MnFe2Ni (Pmmm, orthorhombic); DFT (r2SCAN) (remark: doubtful: it includes the strain energy of another functional's geometry); E_form: 0.10 eV/atom